DFT results

bixbyite In2O3 (space group Ia-3), Mg on In's site next to N on O's site, in its lowest form at each charge by DD-r2SCAN (remark: the supercell may bias an open shell's anisotropy; not checked against measurements) => lower bound over defect orientations of the formation energy change per unit tensile biaxial strain in the (001) plane, charge +1, Fermi level at VBM -34 meV/%, (dE_f/dε_∥)_max over orientations, (001) biaxial strain, tension positive, q = +1, EF = E_VBM 69 meV/%, dE_f/dε for uniaxial stress ∥ [110] (ε > 0 in tension, q = +1, EF = E_VBM, min. over orientations) -17 meV/%, max. dE_f/dε over orientations (uniaxial stress ∥ [110], tensile ε > 0, q = +1, EF = E_VBM) 65 meV/%
α-quartz SiO2 (space group P3221), Mg–Mg complex (Mg_Si–Mg_Si), ground-state configuration in each charge state by HSEsol (remark: the supercell may bias an open shell's anisotropy; depends on the cell's size; not checked against measurements) => dE_f/dε_∥ ((001) biaxial strain, tension positive, charge state -1, EF = E_VBM) -154 meV/%, dE_f/dε for uniaxial stress ∥ [100] (ε > 0 in tension, q = -1, EF = E_VBM, min. over orientations) -83 meV/%, max. dE_f/dε over orientations (uniaxial stress ∥ [100], tensile ε > 0, q = -1, EF = E_VBM) -56 meV/%
baddeleyite (ZrO2), Ti–F complex (Ti_Zr–F_i), ground-state configuration in each charge state by HSE06 (remark: the supercell may bias an open shell's anisotropy; not checked against measurements) => dE_f/dε_∥ ((001) biaxial strain, tension positive, charge state -2, EF = E_VBM) -29 meV/%, first derivative of the defect formation energy with respect to tensile strain, [100] uniaxial stress, q = -2, Fermi level pinned at the top of the valence band -14 meV/%
beta-Ga2O3 (space group C2/m), Cl–Fe complex (Cl_O–Fe_Ga), ground-state configuration in each charge state by r2SCAN (remark: the supercell may bias an open shell's anisotropy; not checked against measurements) => dE_f/dε_∥ ((001) biaxial strain, tension positive, charge state +1, EF = E_VBM) -129 meV/%, first derivative of the defect formation energy with respect to tensile strain, [100] uniaxial stress, q = +1, Fermi level pinned at the top of the valence band -15 meV/%
HfSiO4 (space group I41/amd), B on Si's site next to Y on Hf's site, in its lowest form at each charge by r2SCAN (remark: the supercell may bias an open shell's anisotropy; not checked against measurements) => dE_f/dε_∥ ((001) biaxial strain, tension positive, charge state -1, EF = E_VBM) -50 meV/%, dE_f/dε for uniaxial stress ∥ [100] (ε > 0 in tension, q = -1, EF = E_VBM, min. over orientations) -27 meV/%, max. dE_f/dε over orientations (uniaxial stress ∥ [100], tensile ε > 0, q = -1, EF = E_VBM) -20 meV/%
rutile SnO2 (space group P42/mnm), substitutional Os impurity at the Sn site (Os_Sn), ground-state configuration in each charge state by HSE06 (remark: the supercell may bias an open shell's anisotropy; not checked against measurements) => dE_f/dε_∥ ((001) biaxial strain, tension positive, charge state +1, EF = E_VBM) 74 meV/%, first derivative of the defect formation energy with respect to tensile strain, [100] uniaxial stress, q = +1, Fermi level pinned at the top of the valence band 16 meV/%
ZrHfO4 (space group Pc), Al–Ta complex (Al_Hf–Ta_Hf), chemically ordered alloy, most stable configuration at every charge state by r2SCAN (remark: the supercell may bias an open shell's anisotropy; not checked against measurements) => dE_f/dε_∥ ((001) biaxial strain, tension positive, charge state -1, EF = E_VBM) 62 meV/%, first derivative of the defect formation energy with respect to tensile strain, [100] uniaxial stress, q = -1, Fermi level pinned at the top of the valence band 14 meV/%
zircon-type ZrSiO4, La–N complex (La_Zr–N_O), ground-state configuration in each charge state by r2SCAN (remark: the pair may not be bound; the supercell may bias an open shell's anisotropy; not checked against measurements) => dE_f/dε_∥ ((001) biaxial strain, tension positive, charge state -1, EF = E_VBM) -354 meV/%, dE_f/dε for uniaxial stress ∥ [100] (ε > 0 in tension, q = -1, EF = E_VBM, min. over orientations) -180 meV/%, max. dE_f/dε over orientations (uniaxial stress ∥ [100], tensile ε > 0, q = -1, EF = E_VBM) -158 meV/%
cubic Y2O3 (space group Ia-3), Fe on Y's site, in its lowest form at each charge by DD-r2SCAN (remark: the supercell may bias an open shell's anisotropy; not checked against measurements) => lower bound over defect orientations of the formation energy change per unit tensile biaxial strain in the (001) plane, charge -1, Fermi level at VBM 39 meV/%, (dE_f/dε_∥)_max over orientations, (001) biaxial strain, tension positive, q = -1, EF = E_VBM 57 meV/%, dE_f/dε for uniaxial stress ∥ [110] (ε > 0 in tension, q = -1, EF = E_VBM, min. over orientations) 1 meV/%, max. dE_f/dε over orientations (uniaxial stress ∥ [110], tensile ε > 0, q = -1, EF = E_VBM) 34 meV/%
HfO2 (space group Pca21), N–Ta complex (N_O–Ta_Hf), ground-state configuration in each charge state by DD-r2SCAN (remark: the supercell may bias an open shell's anisotropy; not checked against measurements) => dE_f/dε_∥ ((001) biaxial strain, tension positive, charge state -1, EF = E_VBM) -16 meV/%, first derivative of the defect formation energy with respect to tensile strain, [100] uniaxial stress, q = -1, Fermi level pinned at the top of the valence band 27 meV/%